OH/NH-covered β-Si3N4(0001), with 6.0 OH nm⁻² and 6.0 NH nm⁻², reaction O-H* + Ru(EtCp)2 → O-Ru(EtCp)* + EtCpH (Ru(EtCp)2 = bis(ethylcyclopentadienyl)ruthenium) at a full inhibitor layer of (dimethylamino)trimethylsilane (bound by SiMe3(NMe2) + H* → SiC3H9* + C2H7N; 2.0 per nm²), less one molecule per cell,, 1.50 nm² cell, gas at 10 Pa
functional: transition-state theory on HSE06-D3(BJ)//r2SCAN+rVV10
remark: not checked against measurements; from a constrained structure, not a true saddle; the slab has a lower form; with estimated vibrations
log10 of the net rate per site in s⁻¹, ignoring competing reactions (150 °C): -15.9
log10 of the net rate per site in s⁻¹, ignoring competing reactions (250 °C): -11.8
log10 of the net rate per site in s⁻¹, ignoring competing reactions (350 °C): -9.1

methylated amorphous SiO2 (a model of SiOCH), with 2.8 Si-CH3 and 1.4 OH per nm², reaction O-H* + Hf(MeCp)2Me(OMe) → O-Hf(MeCp)2(OMe)* + CH4 (Hf(MeCp)2Me(OMe) = methoxo(methyl)bis(methylcyclopentadienyl)hafnium), 1.45 nm² cell, gas at 10 Pa
functional: transition-state theory on ωB97M-V//r2SCAN+rVV10
remark: r2SCAN+rVV10 missed its lab check on sticking probabilities; one patch of a glass that a learned potential made; the slab may have a lower form; with estimated vibrations
log10 of the net rate per site in s⁻¹, ignoring competing reactions (150 °C): -0.1
log10 of the net rate per site in s⁻¹, ignoring competing reactions (250 °C): -0.7
log10 of the net rate per site in s⁻¹, ignoring competing reactions (350 °C): -1.0
log10 of the net rate per site in s⁻¹, ignoring competing reactions (450 °C): -1.3

bare Ru(0001) surface, reaction RuCpEt(CO)2 → Ru(C5H5)Et(CO)* + CO* (RuCpEt(CO)2 = dicarbonyl(cyclopentadienyl)(ethyl)ruthenium) at a full inhibitor layer of acetylacetone (enol) (bound by Hacac → C5H7O2* + ½ H2; 2.5 per nm²), 1.57 nm² cell, gas at 10 Pa
functional: transition-state theory on rev-vdW-DF2//r2SCAN+rVV10
remark: not checked against measurements; from a constrained structure, not a true saddle; the inhibitors move aside, over an unknown barrier; the product can fall back, so it assumes a further step that takes 1 s; with estimated vibrations
log10 of the net rate per site in s⁻¹, ignoring competing reactions (150 °C): -15.5
log10 of the net rate per site in s⁻¹, ignoring competing reactions (250 °C): -15.3
log10 of the net rate per site in s⁻¹, ignoring competing reactions (350 °C): -15.2

bare W(110) surface, reaction Hf(NMe2)4 → C8H23HfN4* + H* (by C-H scission; Hf(NMe2)4 = tetrakis(dimethylamido)hafnium) at a full inhibitor layer of acetylacetone (enol) (bound by Hacac → C5H7O2* + ½ H2; 2.7 per nm²), 1.48 nm² cell, gas at 10 Pa
functional: transition-state theory on rev-vdW-DF2//r2SCAN+rVV10
remark: not checked against measurements; a product has no bond to the surface, and might desorb; an unconfirmed saddle; assumes that the H is carried off; with estimated vibrations
log10 of the net rate per site in s⁻¹, ignoring competing reactions (150 °C): -19.6
log10 of the net rate per site in s⁻¹, ignoring competing reactions (250 °C): -17.2
log10 of the net rate per site in s⁻¹, ignoring competing reactions (350 °C): -15.5

amorphous Al2O3 with 7.2×10¹⁴ OH/cm², reaction SiMe2(tBu)(NMe2) → SiMe2(tBu)* + NMe2* (SiMe2(tBu)(NMe2) = (tert-butyl)(dimethylamino)dimethylsilane), 1.11 nm² cell, gas at 10 Pa
functional: transition-state theory on rev-vdW-DF2//r2SCAN+rVV10
remark: this method missed its lab check on sticking probabilities; a lower path may exist; one patch of a glass that a learned potential made; other bonds change too; the slab has a lower form; with estimated vibrations
log10 of the net rate per site in s⁻¹, ignoring competing reactions (150 °C): -19.0
log10 of the net rate per site in s⁻¹, ignoring competing reactions (250 °C): -16.2
log10 of the net rate per site in s⁻¹, ignoring competing reactions (350 °C): -14.2
log10 of the net rate per site in s⁻¹, ignoring competing reactions (450 °C): -13.0